With HISS, we obtain for a 2D sheet of CdClI (space group P2<sub>1</sub>/m) (number of layers: 3) an ionisation energy of 7.40 eV.

Calculations on the (001) surface plane of dicalcium silicate (Ca<sub>2</sub>SiO<sub>4</sub>) (space group C2/c) (8.9-Å-thick slab) with SG4 yield an ionisation energy of 6.28 eV.

With HSE06 hybrid DFT, we obtain for the (110) surface plane of CaV<sub>3</sub>O<sub>8</sub> (calcium vanadium oxide) (space group C2/m) (14.0-Å-thick slab) an ionisation energy of 6.63 eV.

Calculations on a 2D sheet of magnesium telluride (MgTe) (space group R-3m) (1-layer) with r²SCAN+D4 yield an ionisation energy of 6.26 eV.

Calculations on the (11-20) surface of CsCdTlCl6 (space group P312) (10.2 Å film) with HSE06 hybrid DFT yield an ionisation energy of 8.18 eV.

Calculations on the wolframite-type magnesium molybdate (010) surface (5.7-Å-thick slab) with r²SCAN+D3(BJ)-ATM yield an ionisation energy of 7.35 eV.

Calculations on the point defect S<sub>Se</sub><sup>0</sup> in a sheet of ordered GaTe<sub>0.25</sub>Se<sub>0.25</sub>S<sub>0.5</sub> (supercell of 32 atoms) with r2SCAN meta-GGA (remark: doubtful) yield an ionisation energy of 5.85 eV.

Calculations on the (11-20) surface plane of PbSnTe<sub>2</sub> (lead tin telluride) (space group R3m) (6.6-Å-thick slab) with HSE06 hybrid DFT yield an ionisation energy of 4.68 eV.

With SCAN+rVV10, we obtain for a 2D sheet of HfS<sub>2</sub>Br<sub>2</sub> (space group C2/m) (number of layers: 2) an ionisation energy of 6.32 eV.

With SCAN, we obtain for the AlB<sub>2</sub>P<sub>2</sub>As (100) surface (space group I-4m2) (3.4-Å-thick slab) an ionisation energy of 5.16 eV.

With TM, we obtain for the Ca<sub>2</sub>GaGeAs (010) surface (space group P2<sub>1</sub>/m) (4.1-Å-thick slab) an ionisation energy of 2.93 eV.

With r²SCAN+rVV10, we obtain for the (10-11) surface of Zr2N2Se (space group P63/mmc) (12.2 Å film) an ionisation energy of 5.78 eV.